gas-phase dissociative electron attachment e⁻ + S(NHMe)(NEtMe) → S(NHMe)⁻ + NEtMe; r2SCAN-D4//ωB97X-D3(BJ) (remark: not checked against measurements); thermochemical threshold at 0 K 0.85 eV
electron-impact appearance of O⁺ from gaseous WOCl₄(thf), with neutral WCl₄(thf) and 2 e⁻ as co-products, thf: tetrahydrofuran; PBE0-D3(BJ)//ωB97X-D3(BJ) (remark: not checked against measurements); thermochemical threshold at 0 K 19.61 eV
gas-phase dissociative electron attachment e⁻ + BCl(NMe2)2 → B(NMe2)2 + Cl⁻; CCSD(T)//ωB97X-D3(BJ) (remark: not checked against measurements); thermochemical threshold at 0 K 1.68 eV
gas-phase dissociative ionization e⁻ + AsMe2(OiPr) → AsMe(OiPr) + CH3⁺ + 2 e⁻; PBE0-D3(BJ)//ωB97X-D3(BJ) (remark: not checked against measurements); thermochemical threshold at 0 K 12.61 eV